Simulation summary

r²SCAN0 predicts that MgTiIrAl [F-43m] has a calculated VBM–CBM gap of 2.5 eV. PET-OMAD-S (machine-learned potential) gives ordered In0.6Al0.4P0.8Sb0.2 [R3m] ((0001) in-plane biaxial strain of +3%) an energy difference ΔE with respect to the unstrained lattice of 16.76 meV per atom and a mean biaxial stress (tension positive) of 3.473 GPa.